Computed values

- tetragonal Ca₂H₂Te (#139): r2SCAN meta-GGA minimum Ca–H interatomic distance 2.32 Å, minimum Ca–Te interatomic distance 3.33 Å
- monoclinic Sr₂ZnPN (#11): r2SCAN meta-GGA distance to the convex hull 0.0 meV per atom, cohesive energy (E_coh) 3.63 eV/atom, theoretical density 4.37 g/cm3
- monoclinic Ba₇PdAg₄ (#8): r2SCAN meta-GGA bare plasma frequency ω_pl 1.93 eV, rms Fermi velocity ⟨v_F²⟩^(1/2) 2.93 ×10⁵ m/s, figure of merit ρ_0λ 41.5 ×10⁻¹⁶ Ω m², minimum unscreened plasma frequency 1.76 eV, plasma frequency along the direction where it is highest 2.15 eV, figure of merit ρλ along the optimal transport axis 34.4 ×10⁻¹⁶ Ω m²
- ZrMn3B2 (P6/mmm): r2SCAN meta-GGA formation enthalpy -0.38 eV/atom